The (101) surface of Ag2InGaSe4 (space group I-4) (ending in Ag over Se, from the bulk band edges) was studied in HSE06, where its electron affinity equals 4.68 eV.

The (101) surface of Nb2RuPtSn2 (space group I-42d) (ending in half a plane of NbSn over Pt, NbSn and Ru, from the bulk band edges) was studied in r2SCAN, where its electron affinity equals 3.90 eV.